Computed values

1. 4H-SiC, Sc–B complex (Sc(Si)–B(C)), 4H polytype, charge -1, spin 1/2, on the hexagonal site of C and the quasi-cubic site of Si, about Cs symmetry, nucleus: Si with 4 C at 1.86 to 1.89 Å, 4.52 Å from the atom with the most spin, mean of 2 alike: r2SCAN on HSE06 geometries Voronoi spin population of the atom 0.012 electrons
2. diamond cubic Si [Fd-3m], Pt on Si's site next to Sb on Si's site, charge 0, spin 1/2, about Cs symmetry, nucleus: Pt with 3 Si at 2.30 to 2.33 Å and 1 Sb at 2.55 Å, part of the defect and with the most spin: DD-PBE0 on HSE06 geometries Voronoi spin population of the atom 0.217 electrons
3. monoclinic HfO2 [P21/c], Sn on Hf's site next to Sr on Hf's site, charge -1, spin 1/2, about C1 symmetry, nucleus: Hf with 7 O at 2.04 to 2.21 Å, 2.17 Å from the atom with the most spin: HSE06 (remark: this charge is never the stable one) Voronoi spin population of the atom -0.006 electrons, integrated p spin density inside the atomic PAW sphere -0.001 electrons, integrated d spin density inside the atomic PAW sphere -0.005 electrons
4. A-La2O3, Mn on the La site (Mn(La)), charge +1, spin 3/2, about Cs symmetry, nucleus: La with 7 O at 2.32 to 2.71 Å, 3.36 Å from the atom with the most spin, mean of 3 alike: PBEsol on HSE06 geometries (remark: this charge is never the stable one) Voronoi spin population of the atom 0.008 electrons
5. sapphire (Al2O3), Rh on the Al site (Rh(Al)), charge -3, spin 1/2, about C1 symmetry, nucleus: Rh with 3 O at 2.05 to 2.12 Å and 1 Al at 2.29 Å, part of the defect and with the most spin: DD-PBE0 on HSE06 geometries (remark: this charge is never the stable one) Voronoi spin population of the atom 0.864 electrons
6. GaN, Mn–Ca complex (Mn(Ga)–Ca(Ga)), charge -1, spin 2, about Cs symmetry, nucleus: Mn with 4 N at 1.87 to 2.04 Å, part of the defect and with the most spin: DD-PBE0 on HSE06 geometries Voronoi spin population of the atom 3.732 electrons
7. cubic Y2O3, Hf–Hf complex (Hf(Y)–Hf(Y)), charge -1, spin 1/2, on the Y site with 6 O at a mean 2.28 Å and the Y site with 6 O at a mean 2.28 Å, about C1 symmetry, nucleus: Y with 6 O at 2.27 to 2.39 Å, with the most spin: PBEsol on HSE06 geometries Voronoi spin population of the atom 0.159 electrons
8. m-ZrO2, H–Sc complex (H(i)–Sc(Zr)), charge -1, spin 1/2, about C1 symmetry, nucleus: Sc with 7 O at 2.09 to 2.23 Å and 1 H at 2.27 Å, part of the defect, 4.18 Å from the atom with the most spin: r2SCAN on HSE06 geometries (remark: this charge is never the stable one) Voronoi spin population of the atom 0.007 electrons